r2SCAN+rVV10 predicts that a (20-1)-oriented In2S2Te surface in Cc (remark: perhaps lowered by a distortion) has a surface energy of 0.56 J/m².
r2SCAN gives a (0001)-oriented Co3Mg2Si surface in R-3m a work function of 3.78 eV.
r2SCAN+rVV10 predicts that Au8Br8CrCs8I15 in P1 has an energy of formation of -0.88 eV per atom.
the study of a defect (r2SCAN+rVV10, against HSE06's band edges) predicts that a sodium-on-zinc substitution in ordered Hg0.25Zn0.75Se in Pmn21 has a defect's formation energy in mid-gap, under the growth that favours it of 0.72 eV.
RPBE predicts that the (010) surface of Ca3Pd2AsP2 in Cmcm has an adsorption energy of CO by RPBE of -0.53 eV.
r2SCAN+rVV10 predicts that LaSTe in P4/nmm (no spin) has a density of 6.12 g/cm³, a cohesive energy of 5.17 eV/atom and a states at Fermi level of 0.225 per eV per atom.
the study of adsorption in HSE06 (starting from r2SCAN's structures) gives the (110) surface of In2Si2O7 in C2/m an adsorption energy of OH by HSE06 of 2.22 eV.
B3LYP predicts that NaBa7W8O32 in I-4 has a largest atomic moment of 0.12 μB and a magnetisation of 0.01 T.
r2SCAN gives P2TeTh3 in P-3m1 an energy of formation of -1.60 eV per atom.
r2SCAN+rVV10 gives HfTi3N4 in Cmmm a volume of 10.0 Å³ per atom.
r2SCAN gives Pd6BiSb in Pmma a volume of 16.7 Å³ per atom.
r2SCAN, against HSE06's band edges predicts that an interstitial carbon atom in BeGeN2 in Pna21 has a defect's donor level, below the conduction-band bottom of 3.09 eV, a defect's acceptor level, above the valence-band top of 3.18 eV and a defect's deepest level, from the nearer band edge of 1.94 eV.